At the scalar-relativistic PBE0 level, an isolated V⁰–Xe⁰ atom pair (lowest electronic state found, relative to the separate atoms) (remark: not checked against measurements) shows an interaction energy (0.3 Å apart) of 7894.9 eV, an interaction energy (0.35 Å apart) of 5340.1 eV, an interaction energy (0.4 Å apart) of 3763.5 eV, an interaction energy (0.45 Å apart) of 2734.7 eV, an interaction energy (0.5 Å apart) of 2003.4 eV and an interaction energy (0.6 Å apart) of 1095.8 eV. According to scalar-relativistic ωB97M-V, an isolated Ca⁰–W⁰ atom pair (lowest electronic state found, relative to the separate atoms) (remark: not checked against measurements; lacks spin-orbit coupling, which matters here) has an interaction energy (1 Å apart) of 141.4 eV, an interaction energy (1.1 Å apart) of 90.51 eV, an interaction energy (1.2 Å apart) of 59.10 eV, an interaction energy (1.3 Å apart) of 38.40 eV, an interaction energy (1.4 Å apart) of 24.58 eV and an interaction energy (1.5 Å apart) of 15.59 eV. According to scalar-relativistic PBE0, an isolated C⁰–Al⁰ atom pair (lowest electronic state found, relative to the separate atoms) (remark: not checked against measurements) has an interaction energy (1.3 Å apart) of 4.316 eV, an interaction energy (1.4 Å apart) of 1.301 eV, an interaction energy (1.5 Å apart) of -0.576 eV and an interaction energy (1.6 Å apart) of -2.023 eV. At the scalar-relativistic ωB97M-V level, an isolated Ar⁰–Fe⁰ atom pair (lowest electronic state found, relative to the separate atoms) (remark: not checked against measurements) shows an interaction energy (1.8 Å apart) of 3.254 eV, an interaction energy (2 Å apart) of 1.699 eV, an interaction energy (2.2 Å apart) of 1.017 eV, an interaction energy (2.4 Å apart) of 0.671 eV, an interaction energy (2.6 Å apart) of 0.431 eV and an interaction energy (2.8 Å apart) of 0.265 eV. At the scalar-relativistic MP2 level, an isolated pair of neutral Co and Br atoms (lowest electronic state found, relative to the separate atoms) (remark: not checked against measurements) shows an interaction energy (0.4 Å apart) of 2916.4 eV, an interaction energy (0.45 Å apart) of 2064.3 eV, an interaction energy (0.5 Å apart) of 1511.0 eV, an interaction energy (0.6 Å apart) of 843.5 eV, an interaction energy (0.7 Å apart) of 490.4 eV and an interaction energy (0.8 Å apart) of 288.8 eV. At the scalar-relativistic PBE0 level, an isolated Cs⁰–Os⁰ atom pair (lowest electronic state found, relative to the separate atoms) (remark: not checked against measurements; lacks spin-orbit coupling, which matters here) shows an interaction energy (1.2 Å apart) of 135.9 eV, an interaction energy (1.3 Å apart) of 87.86 eV, an interaction energy (1.4 Å apart) of 56.61 eV, an interaction energy (1.5 Å apart) of 36.41 eV, an interaction energy (1.6 Å apart) of 22.91 eV and an interaction energy (1.8 Å apart) of 8.275 eV. According to scalar-relativistic PBE0, an isolated Ar⁰–Ge⁰ atom pair (lowest electronic state found, relative to the separate atoms) (remark: not checked against measurements) has an interaction energy (1.8 Å apart) of 4.171 eV, an interaction energy (2 Å apart) of 1.886 eV, an interaction energy (2.2 Å apart) of 0.814 eV, an interaction energy (2.4 Å apart) of 0.315 eV, an interaction energy (2.6 Å apart) of 0.092 eV and an interaction energy (2.8 Å apart) of 0.001 eV. According to scalar-relativistic r2SCAN, an isolated Mn⁰–Rb⁰ atom pair (lowest electronic state found, relative to the separate atoms) (remark: not checked against measurements) has an interaction energy (3.25 Å apart) of -0.019 eV and an interaction energy (3.5 Å apart) of -0.183 eV. At the scalar-relativistic ωB97M-V level, an isolated Xe⁰–Bi⁰ atom pair (lowest electronic state found, relative to the separate atoms) (remark: not checked against measurements) shows an interaction energy (0.4 Å apart) of 9435.3 eV, an interaction energy (0.45 Å apart) of 6655.1 eV, an interaction energy (0.5 Å apart) of 4856.4 eV, an interaction energy (0.6 Å apart) of 2727.8 eV, an interaction energy (0.7 Å apart) of 1601.6 eV and an interaction energy (0.8 Å apart) of 991.9 eV. According to scalar-relativistic LDA, an isolated O⁰–Tl⁰ atom pair (lowest electronic state found, relative to the separate atoms) (remark: not checked against measurements) has an interaction energy (0.5 Å apart) of 1009.1 eV, an interaction energy (0.6 Å apart) of 558.5 eV and an interaction energy (0.7 Å apart) of 322.1 eV. At the scalar-relativistic PBE0 level, an isolated Cs⁰–Tl⁰ atom pair (lowest electronic state found, relative to the separate atoms) (remark: not checked against measurements) shows an interaction energy (0.9 Å apart) of 601.2 eV, an interaction energy (1 Å apart) of 382.5 eV and an interaction energy (1.1 Å apart) of 247.4 eV. According to scalar-relativistic LDA, an isolated pair of neutral B and In atoms (lowest electronic state found, relative to the separate atoms) (remark: not checked against measurements) has an interaction energy (0.9 Å apart) of 67.01 eV, an interaction energy (1 Å apart) of 42.77 eV, an interaction energy (1.1 Å apart) of 27.65 eV, an interaction energy (1.2 Å apart) of 17.76 eV, an interaction energy (1.3 Å apart) of 11.05 eV and an interaction energy (1.4 Å apart) of 6.420 eV.